DFT results

crystal & case & method & remark & result \\
\hline
unsupported 8-cation-layer (101) slab cleaved from ferroelectric o-HfO2 (Pca21) & polar axis c, with 1 × (O²⁻ added on the positive face and O²⁻ taken off on the negative face) per 36 Å² cell & HSE06 on r2SCAN+rVV10 geometries & not checked against measurements & parent-crystal ΔE vs. bulk monoclinic (P21/c) 72.4 meV per cation; vacuum level (VL) offset of the +P face with respect to the −P face 1.42 eV; ΔIP vs. bare film (bulk VBM reference, mean of both surfaces) -0.73 eV \\
freestanding (111)-oriented nonpolar Pbcn ZrO2 thin film with a thickness of 5 cation layers & Miller indices referred to a 5.0 × 5.6 × 5.2 Å cell, 1 HF adsorbed per 48 Å² surface cell on each side & r2SCAN on r2SCAN+rVV10 geometries & not checked against measurements & parent-crystal ΔE vs. bulk monoclinic (P21/c) 125.9 meV per cation \\
unsupported 2-cation-layer (001) slab cleaved from ferroelectric o-Hf0.5Zr0.5O2 (Pca21) & c-axis polarization, plane-by-plane Hf/Zr alternation, 1 extra F⁻ on the + surface and as many F in place of O on the − surface per 26 Å² cell & LDA on r2SCAN+rVV10 geometries & not checked against measurements & parent-crystal ΔE vs. bulk monoclinic (P21/c) 43.9 meV per cation \\